Computed values

Q: What does r2SCAN+rVV10 give for Sr$_2$Cu$_2$Cl$_7$ in C2/m, #12?
A: The site moments (Cu) is 0.36 μB.

Q: What does DFT (r2SCAN) give for ScSnTaO6 in P42nm?
A: The elastic constant (C11) is 269 GPa, the elastic constant (C12) is 183 GPa, the elastic constant (C13) is 146 GPa, the elastic constant (C33) is 442 GPa, the elastic constant (C44) is 99.7 GPa and the elastic constant (C66) is 207 GPa.